Within DD-r²SCAN, interstitial W in wurtzite GaN (space group P63mc) (net spin 0 μB at charge +4 and 1 μB at charge +3, in a metastable form at charge +4) (remark: such values missed their lab check) is found to have an E<sub>rel</sub> (q = +4, from the q = +3 geometry) of 0.66 eV, a dimensionless Huang–Rhys coupling constant S for the defect relaxing in charge state +4 from its charge +3 geometry of 21, a ħΩ (charge +4, +4/+3 configuration coordinate) of 27 meV, an E<sub>rel</sub> (q = +3, from the q = +4 geometry) of 0.71 eV, a dimensionless Huang–Rhys coupling constant S for the defect relaxing in charge state +3 from its charge +4 geometry of 22 and a ħΩ (charge +3, +4/+3 configuration coordinate) of 28 meV.